Within HSE06 on r2SCAN geometries, a Ga atom (bonded to 4 O; 2.26 Å from the defect) at interstitial H (charge -1; as a hydroxyl; nearest metals Ga at 2.3 Å, Ga at 2.4 Å, Zn at 2.4 Å, In at 2.6 Å and Zn at 2.7 Å) in glassy InGaZnO4 (remark: such values missed their lab check; a learned potential made the glass; it may ionize in a larger cell; metals trap two of the electrons, and in HSE06 such forms are almost never as stable as charge +1; includes a lasting rearrangement of the glass) is found to have a quadrupole coupling C_Q of ⁷¹Ga of -11.0 MHz.